DFT results

Within r²SCAN+rVV10, the band of the Si-O stretch of OH bonded to Si (mixed with the motion of the slab's own bonds; 2 modes per cell) at the reacting site after the step O-MoCl4* + SiH4 → O-MoHCl3* + SiH3Cl (earlier: MoCl5 binds at O-H and loses Cl as HCl) on α-cristobalite SiO2(101) with 4.9 single silanols per nm² (1.6 nm² cell) (remark: noisy force constants; the product may have lower forms) is found to have a longitudinal interatomic force constant (Cartesian IFC) of the bond of 27.5 eV/Å² and a proportion of the band due to the named motion of 77 %.